{"formula": "Mg2HfTiO6", "sg": "R3", "xc": "SevenNet-l3i5 (machine-learned potential)", "formation energy [eV/atom]": -3.05}
{"formula": "La2W4PbSiGe2C2", "sg": "I4mm", "xc": "MACE-MPA-0 (machine-learned potential)", "formation energy [eV/atom]": -0.25}